compound  space group  system  method  WF [eV]
PtPd2Ni3Si3  Amm2  (010) surface, 5.3 Å film  r2SCAN meta-GGA  4.66